DFT results

Formula	Functional	Result
film of hexagonal Co(10-10) on cubic MnS(100)	r²SCAN+rVV10	shortest nearest-neighbor distance across the interface 2.38 Å; interface dipole potential 1.33 eV
film of rock-salt MgO(100) on tetragonal PbTiO3(210)	r²SCAN+rVV10	shortest nearest-neighbor distance across the interface 1.98 Å; interface dipole potential -0.895 eV
film of face-centered cubic Ag(100) on cubic Cu3NbS4(100), fit 4	r²SCAN+rVV10	shortest nearest-neighbor distance across the interface 2.57 Å; interface dipole potential -0.373 eV
film of hexagonal Sr(0001) on β-Zr2N2S(0001)	r²SCAN+rVV10	shortest nearest-neighbor distance across the interface 2.57 Å; interface dipole potential -1.10 eV
I4/mcm W5Si3(110) on F-43m InP(110)	r²SCAN+rVV10	shortest nearest-neighbor distance across the interface 2.33 Å; interface dipole potential -0.0322 eV
Pm-3m YB6(110) on Aea2 Si2CN4(100)	r²SCAN+rVV10	shortest nearest-neighbor distance across the interface 1.49 Å; interface dipole potential 0.676 eV
film of α-Al(111) on tetragonal Cu2HgGeS4(103), fit 2	r²SCAN+rVV10	shortest nearest-neighbor distance across the interface 2.33 Å; interface dipole potential -0.757 eV
P6/mmm ThNi2(10-10) on Pm-3m SrTiO3(100)	r²SCAN+rVV10	shortest nearest-neighbor distance across the interface 2.65 Å; interface dipole potential -0.833 eV
film of α-Th(100) on orthorhombic InGaN2(100) [wurtzite (11-20)]	r²SCAN+rVV10	shortest nearest-neighbor distance across the interface 2.19 Å; interface dipole potential -0.332 eV
film of cubic BaNbO3(110) on hexagonal MnSb(10-10)	r²SCAN+rVV10	shortest nearest-neighbor distance across the interface 2.09 Å
Im-3m Nb(110) on I41/a SrZnF4(101)	r²SCAN+rVV10	shortest nearest-neighbor distance across the interface 2.23 Å; interface dipole potential 1.15 eV
Fm-3m Ag(100) on Pbcn MgTe2O5(010)	r²SCAN+rVV10	shortest nearest-neighbor distance across the interface 2.35 Å; interface dipole potential 0.167 eV